Simulation summary

FeB3N4 (P-6m2) by DFT (LDA) => calculated band gap Eg 0.00 eV
InCuC2O6 (R-3), +2.25% biaxial strain in the (0001) plane by DFT-PBEsol => calculated band gap Eg 0.17 eV
InSc2YN4 (Pmm2), -2% biaxial strain in the (001) plane by DFT-HSE06 => calculated band gap Eg 1.69 eV
cinnabar HgTe (P3121), at 3 GPa by DFT-HSE06 => calculated band gap Eg 0.46 eV; vs experiment: HgTe (phase not stated) at ambient pressure: band gap = 0.0 eV (zero-gap material)